First-principles data

VIn2AlO6 [R3], substitutional Co on the vanadium site, sublattice concentration 1/4; r2SCAN+rVV10; substitution energy E_sub 3.28 eV
Sc3CuAl2, (101) film, about 12 Å thick ({310} on the underlying cubic axes), with Mg for the outermost Al; HSEsol; work function φ 3.10 eV
(101)-oriented IrPtSn4 surface [P4/mmm], thickness t = 7.4 Å; SCAN+rVV10 (remark: doubtful: it includes the strain energy of another functional's geometry); surface energy σ 0.88 J/m2
ScTa2Al4 [I4/mmm], substitutional Hf on the Ta site, sublattice concentration 1/8; r2SCAN-L; D(E) averaged from about 0.4 eV below to about 0.4 eV above EF 0.499 states/eV per atom
Cr4InAlC2 [P-6m2], (11-20) surface, 5.7 Å film; DFT-r2SCAN (remark: doubtful: it includes the strain energy of another functional's geometry); surface energy σ 1.79 J/m2
CdSnAt4 [P21/m]; DFT-HSE06 (remark: doubtful: it includes the strain energy of another functional's geometry); ΔHf -0.84 eV atom⁻¹
YSc4N5 [C2/m], neutral Sc vacancy defect (site 2 of 2), calculated in a cell of 30 atoms; DFT-r2SCAN; mean radial displacement of the defect's first coordination shell (positive outward) 0.173 Å; maximum atomic displacement in the host lattice 0.211 Å
(100)-oriented ScZrIn surface [I4mm], thickness t = 8.2 Å; DFT-HSE06; D(E) averaged from about 0.2 eV below to about 0.2 eV above EF 0.724 states/eV per atom
monoclinic barium bismuthate [C2/m], substitutional W on the Bi site (site 2 of 2), sublattice concentration 1/6; optB86b-vdW (remark: doubtful: it includes the strain energy of another functional's geometry); substitution energy E_sub -5.34 eV
BaAuSbTe3 [P21/m], neutral Ba interstitial, calculated in a cell of 24 atoms; DFT-HSE06; calculated maximum gap around the Fermi energy 0.236 eV; calculated occupied-unoccupied gap 0.236 eV
BaCu2Te2 [Pnma], (010) surface, 8.8 Å film; DFT-HSE06; surface energy σ 0.41 J/m2
(101)-oriented ZrTaC2 surface [P4/nmm], thickness t = 9.1 Å; DFT-HSE06 (remark: doubtful: it includes the strain energy of another functional's geometry); surface energy σ 3.79 J/m2
Y3InIr4O14 [R-3m]; DFT-PBEsol; volume 11.6 A^3/atom
D019 MoIr3; PBEsol+SOC; D(E) averaged from about 0.4 eV below to about 0.4 eV above EF 0.645 states/eV per atom
Mo3S3Br [R-3], neutral Mo-on-Br antisite, pure-element reservoirs, 28-atom supercell; DFT-r2SCAN; formation energy 5.03 eV
SnGe3Se8 [C2]; DFT-HSE06; volume 29.9 A^3/atom
La2AuSb4 [P-4m2], neutral Au vacancy defect, pure-element reservoirs, 28-atom supercell; PET-OMat-S (machine-learned potential); formation energy 1.20 eV
CdSnGe2O7 [Imma], substitutional Ag on the Cd site, sublattice concentration 1/4; optB88-vdW (remark: doubtful: the cell's symmetry or starting geometry may have kept it from a lower structure); calculated maximum gap around the Fermi energy 0.329 eV; calculated occupied-unoccupied gap 0.329 eV
(010)-oriented Hg3S2Te surface [Cc], thickness t = 19.4 Å; DFT-HSE06; calculated Eg^dir 0.745 eV
LiFeCl4 [I-4]; SCAN+rVV10; conduction-band effective mass 6.35 m0
(100)-oriented Rb3AuSn4 surface [Pmmn], thickness t = 7.1 Å; DFT (LDA); electron affinity χ 1.84 eV
LiBa5Nb4O15 [R-3m], neutral O vacancy defect (site 2 of 3), calculated in a cell of 25 atoms; DFT-r2SCAN; D(E) averaged from about 0.4 eV below to about 0.4 eV above EF 0.206 states/eV per atom
Hf3Zr3NbN7 [Cm], Cl substituting for N (site 5 of 7), 1 in 21; DFT-HSE06 (remark: doubtful: the cells may differ in a second way, such as a distortion that only some of them made, so their differences needn't come from the stated change); substitution energy E_sub 5.02 eV
(110)-oriented NaCaP surface [F-43m], thickness t = 9.5 Å; DFT-HSE06; calculated bandgap energy 1.90 eV